Computed values

When Bi4O5Br2 (P21, No. 4) is calculated with r2SCAN shifted to the HSE06 gap + SOC, the n∞ is 2.33, the optical dielectric constant is 5.42, the refractive index n (λ = 589 nm) is 2.45, the long-wavelength Δn is 0.082, the double refraction for 589 nm light is 0.101 and the Abbe value is 14.

When Fe2YBr8 (Cm, No. 8) is calculated with r2SCAN+U+rVV10 shifted to the HSE06 gap, the n∞ is 1.99, the optical dielectric constant is 3.96, the refractive index n (λ = 589 nm) is 2.10, the long-wavelength Δn is 0.136, the double refraction for 589 nm light is 0.126 and the direct absorption edge (α = 1 μm⁻¹) is 1.75 eV.

When Ta2O11Se2 (R-3m, No. 166) is calculated with r2SCAN+rVV10 shifted to the HSE06 gap, the n∞ is 1.91, the optical dielectric constant is 3.66, the refractive index n (λ = 589 nm) is 1.96, the long-wavelength Δn is 0.017, the double refraction for 589 nm light is 0.027 and the Abbe value is 29.

When Cr3NiO6 (R3, No. 146) is calculated with r2SCAN+U shifted to the HSE06 gap, the n∞ is 2.73, the optical dielectric constant is 7.44, the refractive index n (λ = 589 nm) is 2.62, the long-wavelength Δn is 0.328, the double refraction for 589 nm light is 0.962 and the direct absorption edge (α = 1 μm⁻¹) is 1.62 eV.

When Sr6PtC2N7 (P21212, No. 18) is calculated with r2SCAN shifted to the HSE06 gap, the n∞ is 2.41, the optical dielectric constant is 5.81, the refractive index n (λ = 589 nm) is 2.67, the long-wavelength Δn is 0.373, the double refraction for 589 nm light is 1.023 and the direct absorption edge (α = 1 μm⁻¹) is 1.11 eV.

We ran r2SCAN shifted to the HSE06 gap + SOC on Pb2CaBr6 (R-3m, No. 166) and found that its n∞ is 2.12, its optical dielectric constant is 4.48, its refractive index n (λ = 589 nm) is 2.23, its long-wavelength Δn is 0.063, its double refraction for 589 nm light is 0.080 and its Abbe value is 12.

We ran r2SCAN shifted to the HSE06 gap + SOC on NaTl2PaSe4 (P2/m) and found that its n∞ is 2.71, its optical dielectric constant is 7.36, its refractive index n (λ = 589 nm) is 3.07, its long-wavelength Δn is 0.363, its double refraction for 589 nm light is 0.566 and its direct absorption edge (α = 1 μm⁻¹) is 2.03 eV.

We ran r2SCAN+rVV10 shifted to the HSE06 gap on NbOIBr2 (C2, No. 5) and found that its n∞ is 2.47, its optical dielectric constant is 6.10, its refractive index n (λ = 589 nm) is 2.95, its long-wavelength Δn is 0.330, its double refraction for 589 nm light is 0.645 and its direct absorption edge (α = 1 μm⁻¹) is 2.07 eV.

When HgPbTl2O2 (P21/m, No. 11) is calculated with r2SCAN+rVV10 shifted to the HSE06 gap, the n∞ is 3.00, the optical dielectric constant is 9.01, the refractive index n (λ = 589 nm) is 3.53, the long-wavelength Δn is 0.394, the double refraction for 589 nm light is 0.346 and the direct absorption edge (α = 1 μm⁻¹) is 1.25 eV.

When PuPbSr2O6 (P21/c, No. 14) is calculated with r2SCAN shifted to the HSE06 gap, the n∞ is 2.34, the optical dielectric constant is 5.47, the refractive index n (λ = 589 nm) is 2.64, the long-wavelength Δn is 0.040, the double refraction for 589 nm light is 0.200 and the direct absorption edge (α = 1 μm⁻¹) is 2.14 eV.

When RbSb(SO4)F2 (Pna21) is calculated with r2SCAN shifted to the HSE06 gap, the n∞ is 1.65, the optical dielectric constant is 2.73, the refractive index n (λ = 589 nm) is 1.67, the long-wavelength Δn is 0.055, the double refraction for 589 nm light is 0.061 and the Abbe value is 45.

When CdZnSe2 (R3m) is calculated with r2SCAN+rVV10 shifted to the HSE06 gap, the n∞ is 2.49, the optical dielectric constant is 6.21, the refractive index n (λ = 589 nm) is 2.73, the long-wavelength Δn is 0.030, the double refraction for 589 nm light is 0.108 and the direct absorption edge (α = 1 μm⁻¹) is 1.78 eV.

We ran r2SCAN+rVV10 shifted to the HSE06 gap on HgPoCl (C2/m, No. 12) and found that its n∞ is 3.17, its optical dielectric constant is 10.1, its refractive index n (λ = 589 nm) is 3.27, its long-wavelength Δn is 1.511, its double refraction for 589 nm light is 0.757 and its direct absorption edge (α = 1 μm⁻¹) is 0.87 eV.

We ran r2SCAN shifted to the HSE06 gap on RuSc2Na2O6 (C2/m, No. 12) and found that its n∞ is 2.00, its optical dielectric constant is 3.98, its refractive index n (λ = 589 nm) is 2.09, its long-wavelength Δn is 0.259, its double refraction for 589 nm light is 0.334 and its direct absorption edge (α = 1 μm⁻¹) is 2.34 eV.

We ran r2SCAN+rVV10 shifted to the HSE06 gap on NdSBr (P21/c, No. 14) and found that its n∞ is 2.24, its optical dielectric constant is 5.02, its refractive index n (λ = 589 nm) is 2.34, its long-wavelength Δn is 0.126, its double refraction for 589 nm light is 0.156 and its Abbe value is 17.

We ran r2SCAN+U+rVV10 shifted to the HSE06 gap on (NH4)2V(NH3)Cl5 (Pnma) and found that its n∞ is 1.72, its optical dielectric constant is 2.97, its refractive index n (λ = 589 nm) is 1.75, its long-wavelength Δn is 0.047, its double refraction for 589 nm light is 0.059 and its Abbe value is 32.